First-principles data

Task: estimate the LAK + Boltzmann transport with a constant mean free path result for Li₂ZnGe (space group #194) (r2SCAN lattice parameters and atomic positions) (remark: the same calculation in r2SCAN missed its lab check; so anisotropic that a polycrystal's value can lie far from the mean).
Answer: ordinary Hall coefficient for B ∥ a and ωcτ ≪ 1 at 295 K (RH < 0 for electrons) -26.5 ×10⁻¹⁰ m³/C, initial slope dρ_H/dB of the ordinary Hall resistivity at 295 K for B ∥ c (negative if electron-like) 33.0 ×10⁻¹⁰ m³/C and ordinary ⟨RH⟩ (295 K, B → 0, orientation average) -6.66 ×10⁻¹⁰ m³/C

Task: estimate the HSE06 on r2SCAN+rVV10 geometries result for the Ruddlesden–Popper (RP) compound Sr₂SnO₄ (relaxed to zero stress) (remark: not checked against measurements).
Answer: energy relative to 1 perovskite SrSnO3 + 1 rock-salt SrO -157.4 meV per formula unit

Task: estimate the HSE06 on r2SCAN+rVV10 geometries result for zincblende Ga₀.₇₅Sc₀.₂₅N with 8.33% Y cation substitution (fully relaxed, single Ga₃₂Sc₁₂Y₄N₄₈ SQS) (remark: this method missed its lab check).
Answer: calculated Eg (counting any defect levels) 3.4 eV

Task: estimate the r2SCAN+rVV10 result for one Ne atom in OSG network (SiCOH) of composition Si₃₂C₁₆O₄₈H₃₂ whose bridging units are 25% CH₂ (at the diffusion bottleneck of one supercell, ring containing 8 Si, 2 C and 6 O, centred 1.51 Å from the nearest atom of the undistorted network, closest approach Ne···H 2.34 Å) (remark: not checked against measurements; the glass is a bond-switching model).
Answer: permeation activation energy EP (maximum along the most favorable pathway through the glass, measured from the free gas) 0.17 eV, diffusion activation energy ED (maximum along the most favourable pathway through the glass, measured from the most stable site) 0.31 eV and zero-point energy correction to the permeation barrier 0.02 eV

Q: What does HSE06 ΔSCF on r2SCAN+rVV10 geometries give for a surface Zr atom (bonded to 6 O, and to O of the adsorbate; 1.3 Å below the adsorbate-free surface's top heavy atom) beside intact adsorbed EtOH on bare monoclinic ZrO2(-111) (coverage 0.75 per nm²) (remark: its lab check passed, but had no case like this; its calibration, in a metal, may not carry over; less sure for a transition metal in a compound)?
A: The EB(Zr 3d5/2) (adsorbate-free surface E_vac = 0, calibrated to one experimental line) is 186.83 eV.

Q: What does LAK on r2SCAN geometries give for the P6₃mc phase of GaN with 2.08% of its gallium atoms replaced by silicon (9.2×10²⁰ cm⁻³) (periodic charge-neutral doping, pristine r2SCAN lattice constants, SOC not included) (remark: not checked against measurements)?
A: The EF − EC (rigid-band approximation, undoped host at the same electron concentration) is 1.134 eV and the electronic density of states at EF from the undoped band structure, rigidly filled with the same number of conduction electrons is 1.7e+21 per eV per cm³.

Q: What does r2SCAN+rVV10 give for brookite TiO2 with 2 Sr for Ti and 2 O vacancies in 8 formula units (most favorable arrangement found, P21 symmetry, no external stress) (remark: not checked against measurements; the brookite cell is probably only metastable; the brookite cell is partly reconstructed; the brookite cell's phonons weren't tested)?
A: The mean titanium–ligand distance is 1.917 Å, the effective number of nearest neighbors around Ti is 5.2, the mean strontium–ligand distance is 2.444 Å and the effective number of nearest neighbors around Sr is 4.8.

Task: estimate the HSE06 result for Sn_Ga-N_O in IGZO (InGaZnO₄) (space group #10) (ordered cation distribution, stable (not metastable) configuration for each charge state) (remark: the supercell may bias an open shell's anisotropy; its two charges lie on unlike sites or axes; not checked against measurements).
Answer: Fermi level above EV at which the stable charge state changes between +1 and 0, for a hydrostatic volume change of -1.5% 1.304 eV, Fermi level above EV at which the stable charge state changes between +1 and 0, for a hydrostatic volume change of +1.5% 1.381 eV, CTL (+1/0) referenced to the valence band edge, -2% in-plane biaxial strain on (001) 1.447 eV, CTL (+1/0) referenced to the valence band edge, +2% in-plane biaxial strain on (001) 1.253 eV, defect level E(+1/0) − Ev, uniaxially stressed along [100] to -1% strain 1.346 eV and defect level E(+1/0) − Ev, uniaxially stressed along [100] to +1% strain 1.340 eV

Task: estimate the transition-state theory on optB88-vdW//r2SCAN+rVV10 result for RuO4 adsorbed on a full inhibitor layer of iodoethane (bound by EtI → C2H4* + I* + ½ H2; 2.5 per nm²) on clean (0001) surface of ruthenium (slab cell with a surface area of 1.57 nm²) (remark: not checked against measurements; its electronic state is in doubt; the inhibitors move aside, over an unknown barrier; with estimated vibrations).
Answer: Ea(molecular desorption, 250 °C) in the Arrhenius rate law 3.15 eV, log10 of the rate coefficient for molecular desorption in s⁻¹ at 150 °C -19.9, log10 of the rate coefficient for molecular desorption in s⁻¹ at 250 °C -12.7 and log10 of the rate coefficient for molecular desorption in s⁻¹ at 350 °C -7.8

Task: estimate the r2SCAN+rVV10 result for a free-standing Hf₀.₅Zr₀.₅O₂ slab (parent phase: monoclinic P21/c, orientation: (101), cation layers: 7) (alternating Hf and Zr planes, bare surfaces) (remark: not checked against measurements).
Answer: ECN of cation layer 1 from each surface, averaged over the two sides 4.8, ECN of cation layer 2 from each surface, averaged over the two sides 5.85, ECN of cation layer 3 from each surface, averaged over the two sides 6.7 and ECN of cation layer 4 from each surface, averaged over the two sides 6.5

Q: What does transition-state theory on rev-vdW-DF2//r2SCAN+rVV10 give for the reaction HfCp(NMe2)3 → C11H22HfN3* + H* (by C-H scission; HfCp(NMe2)3 = (cyclopentadienyl)tris(dimethylamido)hafnium) at a full inhibitor layer of pyridine (bound by pyridine → C5H4N* + ½ H2; 4.7 per nm²) on clean (111) surface of copper (A = 1.48 nm², P = 10 Pa) (remark: not checked against measurements; the inhibitors move aside, over an unknown barrier; with estimated vibrations)?
A: The Arrhenius activation energy of the reaction from the adsorbed state at 250 °C is 2.65 eV, the decadic logarithm of the rate coefficient in s⁻¹ for reaction out of the adsorbed state at 250 °C is -12.8 and the log10 of the fraction of impinging molecules that react at 250 °C is -27.7.

Task: estimate the LAK + Boltzmann transport result for Si-terminated fluorite CoSi2(100) under a thin melt-quenched Al2O3 layer (layer loading 49 atoms per square nanometre, mean of 2 model structures, 113 Å² cell in plane) (remark: the same calculation in r2SCAN missed its lab check on pure metals; a learned potential made the layer; the bare face reconstructs in this cell).
Answer: 1 − p, with p the Fuchs specularity parameter (0 for specular reflection) 0.656 and (ρ − ρ_bulk)·d per surface of a thick film 10.68 μΩ cm nm